CH3CH2OH(ads) → CH3CH2O(ads) + H(ads) on Rh(111) at a CO precoverage of 9.9 nm⁻², surface cell area 1.01 nm² / harmonic transition-state theory on RPBE//rev-vdW-DF2 / log10 of the backward rate constant in site⁻¹ s⁻¹ at 300 °C and unit coverages: 8.2 / log10 of the reactive sticking coefficient at 300 °C, neglecting site blocking by the layer: -20.6
reaction Mo((CH3)3CNH)(NH)* + H* → Mo(NH)* + (CH3)3CNH2* on Mo/N-terminated β-Mo2N(001) / harmonic transition-state theory on r2SCAN+rVV10//rev-vdW-DF2 (remark: the same calculation in rev-vdW-DF2 missed its lab check on barriers; the program warned about an electronic state; only an estimate, as no saddle converged) / log10 of the backward rate constant in site⁻¹ s⁻¹ at 300 °C and unit coverages: 5.2
the reaction HCl* + O* → OH* + Cl* on Mo(111) / harmonic transition-state theory on RPBE//rev-vdW-DF2 (remark: no saddle, as the path falls straight to the products; a reactant or product has no intact minimum) / log10 of the backward rate constant in site⁻¹ s⁻¹ at 300 °C and unit coverages: -1.2
the reaction SiHI2* → SiHI* + I* on Si-terminated TaSi2(10-12) / harmonic transition-state theory on optB88-vdW//rev-vdW-DF2 (remark: the same calculation in rev-vdW-DF2 missed its lab check on barriers; the surface itself rearranges; no saddle, as the path falls straight to the products) / log10 of the backward rate constant in site⁻¹ s⁻¹ at 300 °C and unit coverages: 5.0
SiH3F* dissociation to SiH2F* + H* over the hexagonal MoSi2(10-11) surface with Si termination / harmonic transition-state theory on r2SCAN+rVV10//rev-vdW-DF2 (remark: the same calculation in rev-vdW-DF2 missed its lab check on barriers; the surface itself rearranges; a pose with a barely broken bond is lower; the saddle is mainly another motion than the bond's breaking) / log10 of the backward rate constant in site⁻¹ s⁻¹ at 300 °C and unit coverages: 1.6
formation of Ru(acac)* and O* from RuO(acac)* on the Ru(10-11) facet, acac: acetylacetonate / harmonic transition-state theory on RPBE//rev-vdW-DF2 (remark: close to its periodic image, so may depend on the cell's size) / log10 of the backward rate constant in site⁻¹ s⁻¹ at 300 °C and unit coverages: 7.0
Al(C2H5)3F* + IrF5* → Al(C2H5)2F* + Ir(C2H5)F5* step on the (110) surface of IrAl with mixed Al/Ir termination / harmonic transition-state theory on optB88-vdW//rev-vdW-DF2 (remark: the same calculation in rev-vdW-DF2 missed its lab check on barriers; a lower path, on which other bonds change too, may exist; only an estimate, as no saddle converged; further bonds break past the saddle) / log10 of the backward rate constant in site⁻¹ s⁻¹ at 300 °C and unit coverages: -3.5
the reaction cyclo[CH(SiI)CHCHCHCH]* → (Cp)* + SiI* on Si-terminated C54-TiSi2(111) / harmonic transition-state theory on r2SCAN+rVV10//rev-vdW-DF2 (remark: the same calculation in rev-vdW-DF2 missed its lab check on barriers; the surface itself rearranges) / log10 of the backward rate constant in site⁻¹ s⁻¹ at 300 °C and unit coverages: 6.2
reaction Co(Cp)* → Co(cyclo[CCHCHCHCH])* + H* on Co/Si-terminated CoSi(100) precovered with 13.7 Si per nm², surface cell area 1.17 nm² / harmonic transition-state theory on optB88-vdW//rev-vdW-DF2 (remark: the same calculation in rev-vdW-DF2 missed its lab check on clean surfaces' barriers; the surface itself rearranges) / log10 of the backward rate constant in site⁻¹ s⁻¹ at 300 °C and unit coverages: -6.1
reaction chain-C6* → 2 CCC* on Al/Co-terminated CoAl(110), chain-C6: a chain of bare carbon atoms / harmonic transition-state theory on RPBE//rev-vdW-DF2 (remark: the program warned about an electronic state) / log10 of the backward rate constant in site⁻¹ s⁻¹ at 300 °C and unit coverages: -0.6
Al(C2H5)2* + TiBr4* ⟶ Al(C2H5)2Br* + TiBr3* step at the Al-terminated γ-TiAl (110) slab / harmonic transition-state theory on rev-vdW-DF2 (remark: this method missed its lab check on barriers; the program warned about an electronic state; a reactant or product has no intact minimum) / log10 of the backward rate constant in site⁻¹ s⁻¹ at 300 °C and unit coverages: 11.8
reaction Ni(tmeda)Cl* + AlH(CH3)2Cl* → Ni(tmeda)(CH3)Cl* + AlH(CH3)Cl* on Al/Ni-terminated NiAl(110), tmeda: tetramethylethylenediamine / harmonic transition-state theory on optB88-vdW//rev-vdW-DF2 (remark: the same calculation in rev-vdW-DF2 missed its lab check on barriers; a bond is so stretched that an adsorbate may be little more than its pieces; only an estimate, as no saddle converged; further bonds break past the saddle) / log10 of the backward rate constant in site⁻¹ s⁻¹ at 300 °C and unit coverages: 3.2